DFT results

rhenium(IV) fluoride (ReF4) (I4/m, no. 87) | r2SCAN | density: 6.43 g/cm³ | energy above competing phases: 26 meV/atom | cohesive energy: 4.39 eV/atom; vs lab value: ReF4 (phase not stated): density 7.49 g/cm³
VOClF (Cc, no. 9) | r2SCAN+U | largest atomic moment: 0.75 μB | magnetisation: 0.00 T | lead of parallel spins over the best other order: -5 meV per magnetic atom
Fe2YBaO5 (Pmma, no. 51) | r2SCAN | calculated band gap: 0.4 eV
silver aluminum disulfide (AgAlS2) (P3m1, no. 156) | r2SCAN+rVV10 | magnetic moment: 0.0 μB per atom